| Formula | Space group | Method | Remark | Energy of mixing from V and Nb in the Im-3m structure [meV/atom] |
|---|---|---|---|---|
| NbV | Pm-3m, #221 | DFT-PBE | doubtful: the cell and its end members may not have kept one structure | 56.18 |